DFT results

According to PBE0-D3(BJ)//ωB97X-D3(BJ), dissociative ionization of gaseous MoH(CO)3 into Mo(CO)3 + H⁺ + 2 e⁻ by electron impact (remark: not checked against measurements) has a thermochemical threshold energy at 0 K of 15.29 eV.
At the PBE0-D3(BJ)//ωB97X-D3(BJ) level, the reaction POBr$_{2}$(g) + e⁻ → PBr$_{2}$⁺(g) + O⁻(g) + e⁻ (remark: not checked against measurements) shows a thermochemical threshold energy at 0 K of 11.90 eV.
According to B2GP-PLYP-D3(BJ)//ωB97X-D3(BJ), the gas-phase dissociative ionization e⁻ + AlFBr2 → AlBr2⁺ + F + 2 e⁻ (remark: not checked against measurements) has a thermochemical threshold energy at 0 K of 14.00 eV.
At the PBE0-D3(BJ)//ωB97X-D3(BJ) level, the gas-phase dissociative ionization e⁻ + SnH3(OMe) → SnH2(OMe) + H⁺ + 2 e⁻ (remark: not checked against measurements) shows a thermochemical threshold energy at 0 K of 16.64 eV.
At the ωB97M-V//ωB97X-D3(BJ) level, the gas-phase ion-pair formation e⁻ + Si(NH2)(NMe2)2 → Si(NH2)(NMe2)⁺ + NMe2⁻ + e⁻ (remark: not checked against measurements) shows a thermochemical threshold energy at 0 K of 9.21 eV.
At the PBE0-D3(BJ)//ωB97X-D3(BJ) level, the gas-phase dissociative electron attachment e⁻ + Si(NMe2)3(OiPr) → Si(NMe2)3⁻ + OiPr (remark: not checked against measurements) shows a thermochemical threshold energy at 0 K of 4.08 eV.
According to PBE0-D3(BJ)//ωB97X-D3(BJ), the gas-phase dissociative ionization e⁻ + tBuOH → CH3C(CH2)(CH3)OH⁺ (rearranged) + H + 2 e⁻ (parent molecule: tert-butanol) has a thermochemical threshold energy at 0 K of 9.99 eV.
At the r²SCAN-D4//ωB97X-D3(BJ) level, electron-impact cracking of InF$_{2}$Br gas to InF$_{2}$⁺ + Br + 2e⁻ (remark: not checked against measurements) shows a thermochemical threshold energy at 0 K of 12.19 eV.
At the ωB97M-V//ωB97X-D3(BJ) level, the CHF2OCF2 + F⁻ channel of DEA to gaseous CF3OCHF2 (parent molecule: difluoromethyl trifluoromethyl ether) (remark: not checked against measurements) shows a thermochemical threshold energy at 0 K of 2.15 eV.
At the r²SCAN-D4//ωB97X-D3(BJ) level, the gas-phase dissociative ionization e⁻ + BCl(NEt2) → BCl + NEt2⁺ (rearranged) + 2 e⁻ (remark: not checked against measurements) shows a thermochemical threshold energy at 0 K of 9.07 eV.
According to ωB97M-V//ωB97X-D3(BJ), the gas-phase dissociative ionization e⁻ + SnH3(NHMe) → SnH3 + NHMe⁺ (rearranged) + 2 e⁻ (remark: not checked against measurements) has a thermochemical threshold energy at 0 K of 8.73 eV.
At the B2GP-PLYP-D3(BJ)//ωB97X-D3(BJ) level, the reaction MoOCl(NH$_{2}$)(g) + e⁻ → MoO(NH$_{2}$)⁺(g) + Cl⁻(g) + e⁻ (remark: not checked against measurements; a ground state's spin is unsure) shows a thermochemical threshold energy at 0 K of 8.48 eV.
At the B2GP-PLYP-D3(BJ)//ωB97X-D3(BJ) level, the gas-phase dissociative ionization e⁻ + PdCp(OH) → Pd(OH) + Cp⁺ + 2 e⁻ (remark: not checked against measurements; a ground state's spin is unsure) shows a thermochemical threshold energy at 0 K of 10.57 eV.
According to B2GP-PLYP-D3(BJ)//ωB97X-D3(BJ), the gas-phase dissociative electron attachment e⁻ + GaMe2I → GaMeI + CH3⁻ (remark: not checked against measurements) has a thermochemical threshold energy at 0 K of 3.12 eV.
According to CCSD(T)//ωB97X-D3(BJ), the dissociative attachment of a free electron to PbF$_{3}$ (gas phase, products PbF$_{2}$⁻ and F) (remark: not checked against measurements) has a thermochemical threshold energy at 0 K of 0.08 eV.
According to ωB97M-V//ωB97X-D3(BJ), the dissociative attachment of a free electron to GeBr$_{2}$I (gas phase, products GeBrI⁻ and Br) (remark: not checked against measurements) has a thermochemical threshold energy at 0 K of -0.28 eV.
At the ωB97M-V//ωB97X-D3(BJ) level, the gas-phase ion-pair formation e⁻ + AlMe2(SiMe3) → AlMe(SiMe3)⁺ + CH3⁻ + e⁻ (remark: not checked against measurements) shows a thermochemical threshold energy at 0 K of 8.96 eV.
At the CCSD(T)//ωB97X-D3(BJ) level, the gas-phase dissociative ionization e⁻ + WHCl3 → WCl3⁺ + H + 2 e⁻ (remark: not checked against measurements; a ground state's spin is unsure) shows a thermochemical threshold energy at 0 K of 11.05 eV.
According to B2GP-PLYP-D3(BJ)//ωB97X-D3(BJ), the gas-phase dissociative ionization e⁻ + BH2(NEtMe) → BH(NEtMe)⁺ + H + 2 e⁻ (remark: not checked against measurements) has a thermochemical threshold energy at 0 K of 10.61 eV.
According to ωB97M-V//ωB97X-D3(BJ), the gas-phase dissociative ionization e⁻ + BMe(OEt) → B(OEt) + CH3⁺ + 2 e⁻ (remark: not checked against measurements) has a thermochemical threshold energy at 0 K of 12.01 eV.
At the r²SCAN-D4//ωB97X-D3(BJ) level, the gas-phase dissociative ionization e⁻ + CoCp(CO)(N2) → CoCp(CO) + N2⁺ + 2 e⁻ (remark: not checked against measurements; a ground state's spin is unsure) shows a thermochemical threshold energy at 0 K of 16.32 eV.
According to r²SCAN-D4//ωB97X-D3(BJ), the gas-phase dissociative ionization e⁻ + SiF3(OiPr) → SiF2(OiPr)⁺ + F + 2 e⁻ (remark: not checked against measurements) has a thermochemical threshold energy at 0 K of 14.53 eV.
According to B2GP-PLYP-D3(BJ)//ωB97X-D3(BJ), the gas-phase electron-impact dissociative ionization SnHCl$_{3}$ + e⁻ → Cl⁺ + SnHCl$_{2}$ + 2e⁻ (remark: not checked against measurements) has a thermochemical threshold energy at 0 K of 16.57 eV.
According to PBE0-D3(BJ)//ωB97X-D3(BJ), electron-impact cracking of NbO(NH$_{2}$)$_{2}$ gas to NbO(NH$_{2}$)⁺ + NH$_{2}$ + 2e⁻ (remark: not checked against measurements) has a thermochemical threshold energy at 0 K of 11.29 eV.